- Pb2BiTaO6 in I4/m: GGA-PBEsol atomic volume 15.0 A^3/atom
- PbZn₂SeTe₂ in Cm: GGA-PBEsol CBM effective mass 0.41 m₀
- Si₂GeO₆ in C2, uniaxially strained by -0.75% along [100]: GGA-PBE atomic volume 13.6 A^3/atom
- tetragonal ZrO₂: GGA-PBEsol (remark: doubtful) hole effective mass (harmonic mean over directions) 1.555 m₀
- Li₂O₃ in Pn3̄m: LDA (remark: doubtful) DOS within ~0.2 eV of EF 0.420 states/eV per atom
- W₃Ge₂Si₄ in Cm: PET-OMat-S (machine-learned potential) lowest optical phonon frequency at Γ (imaginary shown as negative) 143.0 cm^-1
- GeSi₇ in P4̄m2, -3% (001) biaxial strain: Tersoff (force field) atomic volume 19.7 A^3/atom
- HfZrO₄ in Pc, under an applied pressure of 2.5 GPa: GGA-PBE atomic volume 11.6 A^3/atom
- InBN2 in Cm, +2% uniaxial strain along [010]: TPSS calculated band-gap energy 0.19 eV
- KBiZr2O6 in I-42m: LDA+U atomic volume 13.2 A^3/atom
- TiO₂ in P4₂/mnm, constrained to the SnO₂ lattice: GGA-PBE average nearest-neighbor distance 2.072 angstrom, mean bond length between the Ti site and its 6 nearest neighbours 2.090 angstrom
- Cs₂LiSbI₆ in Fm3̄m, under an applied pressure of 3 GPa: GGA-PBEsol a-axis lattice constant 11.29 angstrom, density ρ 5.335 g/cm^3, average nearest-neighbor distance 3.006 angstrom, smallest first-neighbour distance of cesium 3.993 angstrom, longest Cs–neighbour distance in the first coordination sphere 3.993 angstrom, dilatation ΔV/V -12.22 %